DFT results

BaAu2SiTe4 (I-42m) / r2SCAN+rVV10 / C_abs/V of a small sphere in water (400–700 nm) 11 μm²/μm³ / C_abs/V of a small sphere in water (700–1350 nm) 2.3 μm²/μm³
Ca2AgSn8 (P4/mmm) / r2SCAN / C_abs/V of a small sphere in water (400–700 nm) 11 μm²/μm³ / C_abs/V of a small sphere in water (700–1350 nm) 1.9 μm²/μm³
MoMnCo (Imma) / r2SCAN / C_abs/V of a small sphere in water (400–700 nm) 8.1 μm²/μm³ / C_abs/V of a small sphere in water (700–1350 nm) 2.8 μm²/μm³
CuNi2Se4 (Fd-3m) / r2SCAN / C_abs/V of a small sphere in water (400–700 nm) 23 μm²/μm³ / C_abs/V of a small sphere in water (700–1350 nm) 7.2 μm²/μm³
Sr3Pd8Cu (R3m) / r2SCAN / C_abs/V of a small sphere in water (400–700 nm) 21 μm²/μm³ / C_abs/V of a small sphere in water (700–1350 nm) 5.5 μm²/μm³
Sc4Mg3Zr (P4/mmm) / r2SCAN / C_abs/V of a small sphere in water (400–700 nm) 21 μm²/μm³ / C_abs/V of a small sphere in water (700–1350 nm) 6.0 μm²/μm³
Y2Pt2Si (C2/c) / r2SCAN / C_abs/V of a small sphere in water (400–700 nm) 21 μm²/μm³ / C_abs/V of a small sphere in water (700–1350 nm) 5.6 μm²/μm³
AuSe2 (P21/m) / r2SCAN / C_abs/V of a small sphere in water (400–700 nm) 13 μm²/μm³ / C_abs/V of a small sphere in water (700–1350 nm) 3.1 μm²/μm³